Formula & System & Theory & Remark & C_Q(¹⁷O) [MHz] & Asymmetry η$_{Q}$ of the quadrupole coupling tensor \\
\hline
non-crystalline InGaZnO$_{4}$ & O atom (bonded to 2 Ga and 1 Zn; 3.48 Å from the defect) at interstitial H (charge -1; as a hydroxyl; nearest metals Zn at 2.4 Å, Ga at 2.7 Å, In at 2.8 Å, In at 2.9 Å and Zn at 3.3 Å) & r2SCAN meta-GGA & such values missed their lab check; a learned potential made the glass; metals trap two of the electrons, and in HSE06 such forms are almost never as stable as charge +1; includes a lasting rearrangement of the glass & 4.28 & 0.18 \\